Compound; Symmetry; Case; Theory; Remark; Isotropic hyperfine constant a(²⁹Si) [MHz]; A_dip(²⁹Si) (A∥ = A_iso + 2A_dip) [MHz]
4H-SiC; P63mc; Be on Si's site next to Ga on Si's site, 4H polytype, charge 0, spin 1/2, on the hexagonal site of Si and the hexagonal site of Si, about C1 symmetry, nucleus: Si with 4 C at 1.85 to 1.91 Å, 1.87 Å from the atom with the most spin; DD-PBE0 on HSE06 geometries; "not fully relaxed; probably depends on the cell's size; the isotropic part lacks core polarization"; 15.2; -0.87